When Ge₃Si₃N₈ in #174 (-1% biaxial strain in the (0001) plane) is calculated with PET-OMAD-S (machine-learned potential), the strain-induced change in total energy is 3.167 meV per atom and the half-trace of the in-plane stress tensor (compression negative) is -4.497 GPa.